DFT results

Hf3CSb (Cmcm), (100) surface, 5.2 Å film; rev-vdW-DF2 (remark: doubtful: it includes the strain energy of another functional's geometry); specific surface energy 2.27 J m⁻²